DFT results

Formula	Space group	Case	Functional	Density of electronic states g(E) within roughly 0.2 eV on either side of the Fermi level [states/eV per atom]
monoclinic Ti₃InN	C2/m	(010) face, 4.1 Å slab	DFT-PBEsol	1.107
TaIr	-	thin (101)-oriented layer, parent-cubic {210} orientation, with a thickness of about 11 Å	DFT-PBEsol	0.887